DFT-r2SCAN run on BaCu3Se3 (space group Immm) finished: net magnetic moment μ = 0.00 μB per atom
r²SCAN with the coupling to phonons run on HfTaAlC (space group P6_3mc) finished: r2SCAN Sommerfeld coefficient = 3.56 mJ/(mol K²)